Computed values

Task: estimate the HSE06-D3(BJ) on r2SCAN+rVV10 geometries result for monolayer ZrS2 on a polar monolayer of CuGaP2Se6 (√3×√3 on 1×1 cells, rotated by 30°, the polar layer strained to fit, as the polar layer's dipole switches from away from ZrS2 to toward it) (remark: not checked against measurements; probably too large, from the D3 term).
Answer: energy change per unit area -2.88 meV/Å²